Simulation summary

We ran r2SCAN+rVV10 on a Cl atom (in ClOS; bonded to S, and to Zr of the surface) of reacted SOCl2 (split into ClOS (on O and Zr) and Cl (on Zr)) on clean monoclinic ZrO₂(-111) surface (θ = 0.75 nm⁻²) (remark: other products may be lower) and found that its bond length Cl-S is 2.38 Å, its bond length Cl-Zr (to the surface) is 2.76 Å and its height above the adsorbate-free surface's top heavy atom is 1.8 Å.